Simulation summary

molybdenum (Mo) (Im-3m), substitutional Bi (Mo site) at the mixed-character 1/2⟨111⟩ dislocation with 71° between line and Burgers vector, b = 1/2⟨111⟩, line direction ⟨111⟩, slip plane (110), defect spacing of 8.1 Å along the line by PBEsol => nearest-neighbor distance of Bi in the bulk 2.79 Å, net charge on the bismuth atom from Löwdin population analysis, in the bulk -0.02 e